Computed values

LuScTa2O8 (P2), +1.5% biaxial strain in the (100) plane; LAK; calculated E_gap: 4.78 eV